First-principles data

| Formula | Symmetry | Case | Theory | Remark | Surface formation energy [J m⁻²] | expt. |
|---|---|---|---|---|---|---|
| monoclinic AgCu | C2/m | (0 0 1) face, film 17.2 angstroms in thickness | EAM (force field) | - | 1.20 | - |
| wurtzite ZnO | P63mc | (10-10) face, film 8.4 angstroms in thickness | DFT-PBEsol | - | 0.99 | - |
| FeB-type HfSi | Pnma | (100) surface, 6.8 Å film | DFT (LDA) | doubtful: it includes the strain energy of another functional's geometry | 2.84 | - |
| tetragonal ZrOSe | P4/nmm | (1 0 0) face, film 3.6 angstroms in thickness | DFT-PBEsol | - | 0.53 | - |
| monoclinic Co4HfZrSi4 | C2/m | (0 1 0) face, film 7.4 angstroms in thickness | WC | doubtful: it includes the strain energy of another functional's geometry | 2.96 | - |
| rhombohedral ordered CdSe0.5Te0.5 | R3m | (11-20) face, film 4.5 angstroms in thickness | PET-OMat-S (machine-learned potential) | - | 0.17 | - |
| InGaSeTe | C2 | (100) surface, 8.4 Å film | MACE-MPA-0 (machine-learned potential) | - | 0.08 | - |
| PbSn4SeTe4 | I4mm | (100) surface, 6.8 Å film | PET-MAD-S 1.6 (machine-learned potential) | - | 0.41 | - |
| WZ InP | - | (11-20) face, film 4.2 angstroms in thickness | PBE+D4 | - | 0.65 | InP (F-43m): surface energy 0.86 J/m² ((110) face, fracture surface energy) |
| tetragonal Ba4BiSb | I4mm | (1 0 0) face, film 10.7 angstroms in thickness | DFT-PBE | - | 0.32 | - |
| B20 CoGe | P213 | (001) surface, 9.3 Å film | PET-OMAD-S (machine-learned potential) | - | 1.50 | - |
| orthorhombic HfSnO4 | Cmmm | (1 0 0) face, film 13.4 angstroms in thickness | DFT-PBE | doubtful: it includes the strain energy of another functional's geometry | 0.90 | - |
| trigonal Cd3SSeTe | P3m1 | (11-20) face, film 4.3 angstroms in thickness | DFT-PBE | doubtful: it includes the strain energy of another functional's geometry | 0.17 | - |
| hexagonal Pt2Si3 | P63/mmc | (0001) face, film 12.1 angstroms in thickness | DFT-PBE | - | 1.09 | - |
| tetragonal Mn2Sb | P4/nmm | (1 0 0) face, film 7.7 angstroms in thickness | MACE-MPA-0 (machine-learned potential) | not the ground state | 1.00 | - |
| rhombohedral Ag | R-3m | (0001) face, film 14.6 angstroms in thickness | PET-OMat-S (machine-learned potential) | - | 0.69 | Ag (Fm-3m): mean surface energy 1.14 J/m² (crystal-vapour) |